Simulation summary

DFT-r2SCAN gives Ti2Co3Sn2 in R3m a shear modulus μ of 73 GPa and a Young's modulus of 188 GPa.
r²SCAN+rVV10 gives MgNiIn4 in P4/mmm a ΔE_f of -0.1 eV per atom.
DFT-r2SCAN predicts that the (100) surface of HfNb5 in Cmmm has an E_surf of 2.1 J m⁻².
DFT-HSE06 predicts that CsBeCl3 in R3m has a computed lowest direct bandgap of 7.01 eV and a computed band gap including spin-orbit coupling of 6.64 eV.
DFT-r2SCAN predicts that Sc2Hf3Ge4 in P21/c has a second-largest principal plasma energy ħω_p as a fraction of the largest of 0.93, a fraction of incident solar radiation absorbed by a flat surface of 49 %, a T_vis (daylight, 10 nm thick film) of 28 %, a Q_LSP (−ε′/ε″) at 633 nm of 0.00, a spectral reflectance at 633 nm of 47 % and a variation of reflectance R with polarisation at 633 nm of 4 points.
r²SCAN, for the best-conducting or the mean polarisation predicts that Ti3Mn2Rh in P4/mmm (remark: above a zero of ε1 at 0.94 eV that is too damped to count) has a lowest plasmon excitation energy (polarization-averaged or polarized along the best-conducting direction) of 10.24 eV.
r²SCAN+U predicts that Bi2FeGaO6 in R3 has a compression modulus of 113 GPa.
DD-RSH-CAM with spin-orbit coupling predicts that chalcopyrite silver aluminum telluride has a computed E_gap of 2.3 eV. Experiment gives it a band gap of 2.2 eV (chalcopyrite).